According to LAK on r2SCAN geometries, a Zn atom (neighbours O at 1.92, 1.97 and 2.00 Å; nearest metal Zn at 2.49 Å; 2.06 Å from the defect) with the most spin in its sphere at an O vacancy (charge +1; the missing O was bonded to 1 In and 3 Zn; nearest metals Zn at 1.6 Å, In at 2.1 Å, Zn at 2.1 Å, Zn at 2.5 Å and Zn at 3.1 Å) in In-Zn-O in the amorphous phase (In:Zn at. ratio 1:3) (remark: a learned potential made the glass; it may ionize in a larger cell; this form is never the stable one in HSE06) has a s-like net spin within the atom's PAW radius of 0.053 electrons, a spin-up minus spin-down p occupancy of the atom's PAW sphere of 0.053 electrons and a d-projected spin population within the atomic PAW sphere of 0.005 electrons.

According to HISS, Cl on O's site in amorphous InGaZnO4 of low density (4.75 g/cm³) (at an O site originally bonded to Ga at 1.83 Å, Zn at 2.00 Å, In at 2.06 Å, Fermi level at the conduction band minimum, against ½Cl2 and ½O2) (remark: a learned potential made the glass; not checked against measurements; one site in one model; the ion has left its site, so it's more like an interstitial near a neutral vacancy) has a formation energy of the defect in the -1 charge state of 2.23 eV.

According to transition-state theory on optB88-vdW//r2SCAN+rVV10, the reaction [C2H5S]* + HfCl4 → Cl* + [C2H5S]HfCl3 at a full inhibitor layer of diethyl sulfide (bound by Et2S → C2H5S* + C2H5*; 2.5 per nm²) on bare Ru(0001) (1.57 nm² cell, gas at 10 Pa) (remark: not checked against measurements; from a constrained structure, not a true saddle; the products lie above the transition state; with estimated vibrations) has an Arrhenius activation energy of the surface reaction starting from the adsorbed state at 250 °C of 1.86 eV, a log10 of the rate constant from the adsorbed state in s⁻¹ at 250 °C of -4.8 and a decadic logarithm of the reaction probability per incident molecule at 250 °C of -8.0.

According to HSE06-D3//r2SCAN+rVV10, pyrrole adsorbed on amorphous HfO2 with 6.7 OH per nm² (coverage 0.84 per nm², intact) (remark: not checked against measurements; one small patch, and a learned potential made the glass) has an adsorption energy, negative when adsorption is favourable of -0.96 eV.